First-principles data

amorphous In-Zn mixed oxide with a molar In-to-Zn ratio of 5:1, O atom (bonded to 3 In and 1 Zn; 3.14 Å from the defect) at an O vacancy with one H 4.1 Å away (charge +1; as H on metal; the missing O was bonded to 4 In; the metals nearest to the vacant site are In at 2.2 Å, In at 2.3 Å, In at 2.5 Å, In at 2.7 Å and Zn at 2.9 Å)
functional: DFT-r2SCAN
remark: not checked against measurements; a learned potential made the glass; without the cell's charged background, about 0.2 eV higher per unit of positive charge; with the core hole its sign may differ
initial-state O 1s core-level shift (CLS) from the mean O binding energy in the defect-free film: 0.03 eV
initial-state contribution to the O 1s binding energy shift, referenced to the same atom with no defect present: 0.06 eV